Within OFR2, Pt₄AgTiCu₄ (space group No. 47) (at 20 gigapascals) is found to have an electronic DOS in a window of about ±0.2 eV centered on the Fermi energy of 0.472 states/eV per atom.
LaPtSi (space group No. 109) ((001)-plane biaxial strain: -1.5%, cell clamped out of plane) was studied in vdW-DF-cx, where its electronic DOS in a window of about ±0.2 eV centered on the Fermi energy equals 0.628 states/eV per atom, its energy relative to the unstrained structure equals 7.706 meV atom⁻¹ and its mean in-plane normal stress in the tension-positive convention equals -3.878 GPa.
Within r2SCAN meta-GGA, CaAg₂In (space group No. 225) (at 6 gigapascals) is found to have an electronic DOS in a window of about ±0.2 eV centered on the Fermi energy of 0.399 states/eV per atom and an average Fermi velocity of 8.295 10⁵ m/s.
Within HISS, TiIrAl₅ (space group No. 123) (remark: doubtful: the k-mesh, or the interpolation on it, may be too coarse) is found to have an electronic DOS in a window of about ±0.2 eV centered on the Fermi energy of 0.276 states/eV per atom.
Within vdW-DF3-opt2, ordered Ba₀.₅Sr₀.₅NiSi (space group No. 99) (in the unit cell of BaCaNi₂Si₂) is found to have an electronic DOS in a window of about ±0.2 eV centered on the Fermi energy of 0.754 states/eV per atom.
ordered Hg₀.₂₅Cd₀.₇₅S₀.₅Se₀.₅ (space group No. 160) was studied in r²SCAN+rVV10, where its electronic DOS in a window of about ±0.2 eV centered on the Fermi energy equals 0.216 states/eV per atom.
AuAg2Zn (space group P4/mmm) (on the lattice of AuCu2Zn) was studied in r²SCAN+SOC, where its electronic DOS in a window of about ±0.2 eV centered on the Fermi energy equals 0.252 states/eV per atom.
Within DFT-LDA, NiAs-type palladium monotelluride is found to have an electronic DOS in a window of about ±0.2 eV centered on the Fermi energy of 0.499 states/eV per atom and an average Fermi velocity of 5.963 10⁵ m/s.
Within DFT (PBEsol), NbP (niobium phosphide) (space group No. 62) (in the unit cell of WP) is found to have an electronic DOS in a window of about ±0.2 eV centered on the Fermi energy of 0.326 states/eV per atom.
Within HSE12, TiTaNbRu₃ (space group No. 99) is found to have an electronic DOS in a window of about ±0.2 eV centered on the Fermi energy of 0.508 states/eV per atom.
LaYPd2Ga2 (space group P-3m1) was studied in r²SCAN+rVV10, where its electronic DOS in a window of about ±0.2 eV centered on the Fermi energy equals 0.743 states/eV per atom.
L11 PtPd (space group R-3m) was studied in r²SCAN+rVV10, where its electronic DOS in a window of about ±0.2 eV centered on the Fermi energy equals 1.777 states/eV per atom and its average Fermi velocity equals 3.592 10⁵ m/s.
Within r2SCAN meta-GGA, MoRh₂Al (space group No. 123) is found to have an electronic DOS in a window of about ±0.2 eV centered on the Fermi energy of 0.339 states/eV per atom and an average Fermi velocity of 5.722 10⁵ m/s.
Within r2SCAN meta-GGA, In₃Ir₂Ag (space group No. 123) is found to have an electronic DOS in a window of about ±0.2 eV centered on the Fermi energy of 0.330 states/eV per atom.
Within DFT (PBEsol), HgBiAs (space group R3m) (on the lattice of HgSbAs) is found to have an electronic DOS in a window of about ±0.2 eV centered on the Fermi energy of 0.352 states/eV per atom and an average Fermi velocity of 7.947 10⁵ m/s.
Within DFT (PBEsol), CdAl₃N (space group No. 221) (in the unit cell of CdSc₃N) is found to have an electronic DOS in a window of about ±0.2 eV centered on the Fermi energy of 0.545 states/eV per atom.
TaNiSb (space group No. 194) was studied in r²SCAN+rVV10 (remark: doubtful), where its electronic DOS in a window of about ±0.2 eV centered on the Fermi energy equals 0.666 states/eV per atom.
Within HSE12, PbCu2O3 (space group Cmmm) is found to have an electronic DOS in a window of about ±0.2 eV centered on the Fermi energy of 0.206 states/eV per atom.
Within WC, YTiAl₄ (space group No. 216) (in the unit cell of YScAl₄) is found to have an electronic DOS in a window of about ±0.2 eV centered on the Fermi energy of 0.514 states/eV per atom.
MgAuSb (space group No. 216) (in the unit cell of MgPtSb) was studied in DFT (PBEsol), where its electronic DOS in a window of about ±0.2 eV centered on the Fermi energy equals 0.161 states/eV per atom, its average Fermi velocity equals 6.647 10⁵ m/s, its direction-averaged ωp equals 3.052 eV and its bulk resistivity × MFP, directional mean equals 38.61 10⁻¹⁶ Ω m².
Within DFT-LDA, InGa₄N₃As₂ (space group No. 160) is found to have an electronic DOS in a window of about ±0.2 eV centered on the Fermi energy of 0.121 states/eV per atom.
ZrAgGa2 (space group P4/mmm) was studied in MS2, where its electronic DOS in a window of about ±0.2 eV centered on the Fermi energy equals 0.351 states/eV per atom and its average Fermi velocity equals 6.451 10⁵ m/s.
Pt₂AuCu (space group No. 99) was studied in DFT (PBEsol), where its electronic DOS in a window of about ±0.2 eV centered on the Fermi energy equals 0.889 states/eV per atom, its average Fermi velocity equals 4.013 10⁵ m/s, its VRH shear modulus G equals 64.77 GPa, its E_Hill equals 177.3 GPa, its C11 equals 356.5 GPa and its C12 equals 145.4 GPa.
Within HSE06 hybrid DFT, Ir₂PtNiAl₂ (space group No. 99) is found to have an electronic DOS in a window of about ±0.2 eV centered on the Fermi energy of 0.365 states/eV per atom, a VRH shear modulus G of 112.8 GPa, an E_Hill of 293.2 GPa, a C11 of 378.2 GPa, a C12 of 158.4 GPa and a C13 of 197.8 GPa.
Within DFT (PBEsol), YMn₂Cu (space group No. 160) (remark: doubtful: the run may have ended in a false, metastable or unconverged electronic or spin state) is found to have an electronic DOS in a window of about ±0.2 eV centered on the Fermi energy of 0.503 states/eV per atom.
Ti₆O (space group No. 162) (uniaxial strain ε = +3.6% along [0001]) was studied in r²SCAN+rVV10, where its electronic DOS in a window of about ±0.2 eV centered on the Fermi energy equals 0.760 states/eV per atom, its energy relative to the unstrained structure equals 14.87 meV atom⁻¹ and its axial stress under uniaxial loading (tensile positive) equals 8.509 GPa.
Cr2AlB (space group P63/mmc) was studied in DFT-LDA, where its electronic DOS in a window of about ±0.2 eV centered on the Fermi energy equals 0.851 states/eV per atom.
Within DFT (PBEsol), TaNbCN (space group No. 44) is found to have an electronic DOS in a window of about ±0.2 eV centered on the Fermi energy of 0.590 states/eV per atom, an average Fermi velocity of 3.145 10⁵ m/s, a VRH shear modulus G of 213.2 GPa, an E_Hill of 523.9 GPa, a direction-averaged ωp of 4.256 eV and a bulk resistivity × MFP, directional mean of 9.673 10⁻¹⁶ Ω m².
BaCu₂GaS₄ (space group No. 121) was studied in TPSS, where its electronic DOS in a window of about ±0.2 eV centered on the Fermi energy equals 0.484 states/eV per atom.
TiMo₂Al (space group No. 40) was studied in r2SCAN meta-GGA, where its electronic DOS in a window of about ±0.2 eV centered on the Fermi energy equals 0.979 states/eV per atom.
SnAu₂Sb (space group No. 6) was studied in HSE06 hybrid DFT, where its electronic DOS in a window of about ±0.2 eV centered on the Fermi energy equals 0.352 states/eV per atom and its average Fermi velocity equals 12.13 10⁵ m/s.
Within LAK, Hf₄AuGeN₂ (space group No. 187) is found to have an electronic DOS in a window of about ±0.2 eV centered on the Fermi energy of 0.328 states/eV per atom.